{"compound": "diffusion of the pair of substitutional Mg and a vacancy on Si sites along the (114)[1-10] symmetric tilt grain boundary in C11b WSi2", "method": "PBEsol", "remark": "not checked against measurements", "[1-10] migration barrier [eV]": 2.54, "[22-1] migration barrier [eV]": 4.43, "minimum migration barrier over directions, relative to the bulk value [eV]": 1.71}
{"compound": "monolayer PtS2 on a polar monolayer of α-In2Se3-type Al2Te3", "system": "2×2 on √3×√3 cells, rotated by 30°, the polar layer strained to fit, the polar layer's dipole away from PtS2, which lies on its sixfold side", "method": "rev-vdW-DF2 with spin-orbit coupling", "remark": "not checked against measurements", "CBO (PtS2 CBM minus polar-layer CBM) [eV]": 0.315, "E_C of PtS2 relative to E_vac on the polar-layer side of the stack [eV]": -3.325}
{"compound": "O at interstitial positions of the Σ5 (310)[001] symmetric tilt grain boundary in fcc Cu", "system": "one O atom per 0.20 nm² of boundary, pulled along its normal at 0 K with the lateral lattice held, 40-site bicrystal 3.6 Å across at its narrowest with boundaries 12 Å apart", "method": "RPBE", "remark": "not checked against measurements; usually a few % past an instability", "ideal tensile strength (maximum normal stress) [GPa]": 8.6}
{"compound": "rutile TiO2", "space_group": "P42/mnm", "system": "Au on Ti's site", "method": "HSE06", "remark": "spin-orbit coupling matters here, and is left out; less sure for a partly filled d or f shell; a charge may not be stable; the host's gap is unsure", "trap level E_t − E_v (2−/−) [eV]": 2.31, "trap depth E_c − E_t (2−/−) [eV]": 1.11, "trap level E_t − E_v (3−/2−) [eV]": 2.55, "trap depth E_c − E_t (3−/2−) [eV]": 0.87}
{"compound": "monoclinic HfO2", "space_group": "#14", "system": "Nb_Hf-Sr_Hf pair, charge 0, spin 1/2, about C1 symmetry, nucleus: Hf with 7 O at 1.97 to 2.41 Å, 2.09 Å from the atom with the most spin", "method": "r²SCAN on HSE06 geometries", "remark": "this charge is never the stable one", "N↑ − N↓ in the atom's Voronoi cell [electrons]": -0.012}
{"compound": "phosphosilicate glass (P/Si molar ratio 0.125, simulated as Si32P4O74)", "system": "reaction P-O + HBr → P-Br + H-O of one molecule with one P-O bond, at one 1.6 Å bond picked for a low transition state, with the attacked P bonded to 4 O, and the leaving O to 2 P at an angle of 133° to the bond", "method": "r²SCAN+rVV10", "remark": "this method missed its lab check on reaction energies; the glass is a bond-switching model", "reaction energy ΔE referenced to the isolated molecule and the bare glass, negative if favorable [eV]": 0.82}
{"compound": "(100) face of ZnCl2 in the δ phase", "system": "ligand transfer Cl* + Al(CH3)3 → CH3* + AlCl(CH3)2, which hands CH3 to a top Zn atom (originally bonded to 4 Cl), 1.82 nm² cell", "method": "RPBE//r²SCAN+rVV10", "remark": "r2SCAN+rVV10 missed its lab check on barriers", "transition-state energy relative to the adsorbed products [eV]": 0.06}
{"compound": "Al-terminated NiAl(100) with one Ni atom 4.3 Å below the surface replaced by H", "system": "H sits at the side of the vacancy, whose formation is included", "method": "RPBE on rescaled rev-vdW-DF2 geometries", "remark": "the same calculation in rev-vdW-DF2 missed its lab check on pure metals; the clean slab may be magnetic; run without spin, though it may be magnetic", "energy to substitute H for Ni, with H from ½ H2(g) and Ni returned to ferromagnetic Ni(s) [eV]": 1.68}
{"compound": "amorphous Ga-Zn oxide (Ga:Zn = 2:1)", "system": "Ga atom (bonded to 4 O; 2.58 Å from the defect) at interstitial H (charge +1; as a hydroxyl; nearest metals Zn at 2.4 Å, Ga at 2.4 Å, Ga at 2.6 Å, Zn at 2.6 Å and Ga at 2.8 Å)", "method": "r2SCAN", "remark": "not checked against measurements; a learned potential made the glass; includes a lasting rearrangement of the glass; without the cell's charged background, about 0.2 eV higher per unit of positive charge; with the core hole its sign may differ", "initial-state Ga 1s core-level binding energy shift relative to the Ga average in the defect-free film [eV]": 0.02, "change in the atom's initial-state Ga 1s binding energy on introducing the defect [eV]": -0.12}
{"compound": "molybdenite (MoS2)", "space_group": "#194", "system": "N_S-N_S pair, 2H polytype, at the measured lattice, charge 0, D3h symmetry, atom: one of the defect's two N, with 1 N and 3 Mo as neighbours", "method": "r2SCAN", "remark": "the structure may be metastable in r2SCAN", "largest principal self-force constant with all other atoms frozen [eV/Å²]": 21.1, "middle eigenvalue of the on-site force-constant matrix with all other atoms held fixed [eV/Å²]": 20.8, "self-force constant along the softest principal axis with the rest of the lattice frozen [eV/Å²]": 17.9}
{"compound": "CoSi2", "space_group": "Fm-3m", "system": "interstitial V next to a vacancy of Co, in a hole beside the vacant site", "method": "PBEsol + defect scattering theory", "remark": "not checked against measurements", "Δρ_0/c in the dilute limit [μΩ cm per at.%]": 20.2}
{"compound": "amorphous phase of La2O3", "system": "reaction La-O + NH3 → La-NH2 + H-O of one molecule with one La-O bond, at one 2.36 Å bond picked as typical, with the attacked La bonded to 6 O, and the leaving O to 4 La at angles of 100°, 120° and 133° to the bond, in the product", "method": "r²SCAN+rVV10", "remark": "a learned potential made the glass; other bonds change too; the attacked bond doesn't fully break", "net atomic charge on the attacked La (Bader) [e]": 2.04, "Bader charge of the leaving oxygen [e]": -1.40, "Bader charge on the N atom of the molecule [e]": -1.50, "Bader charge on the transferred H atom [e]": 0.62}
{"compound": "Rh", "space_group": "#225", "system": "freestanding (111) thin film (t = 3.08 nm), 14 atomic layers, with 8 H atoms/nm² adsorbed in an ordered layer on the top face", "method": "RPBE on rescaled r²SCAN geometries", "remark": "functionals differ widely on its moments", "maximum atomic magnetic moment [Bohr magnetons]": 0.00}
{"compound": "reactant complex of the gas-phase ligand exchange Co(EtCp)2 + AlH3 → CoH(EtCp) + AlH2(EtCp)", "system": "doublet", "method": "r²SCAN-D4//ωB97X-D3(BJ)", "remark": "not checked against measurements", "H_rel (298 K, separated reactants as zero) [kJ/mol]": -26.9}
{"compound": "solid InF3", "space_group": "R-3c", "system": "etch reaction InF3(s) + 2 THF(g) → InF3(THF)2(g)", "method": "ωB97M-V//r²SCAN+rVV10", "remark": "only r2SCAN+rVV10 has a lab check's verdict", "energy change of the overall reaction per etched atom [eV]": 1.13}
{"compound": "hydroxylated α-Al2O3(0001), with 15.3 bridging OH per nm²", "system": "surface O atom (bonded to H and 2 Al, and to Al of the adsorbate; 0.1 Å above the adsorbate-free surface's top heavy atom) beside the adsorbed product of the step O-H* + O-AlBr2* → (O)2AlBr* + HBr (earlier: AlBr3 monomer binds at O-H and loses Br as HBr), coverage 0.73 per nm²", "method": "PBEsol ΔSCF on r²SCAN+rVV10 geometries", "remark": "its lab check passed, but had no case like this; the product may have lower forms", "E_B(O 1s) (adsorbate-free surface E_vac = 0, calibrated to one experimental line) [eV]": 536.99, "E_B(O 1s) − E_B(substrate O 1s) [eV]": 2.65}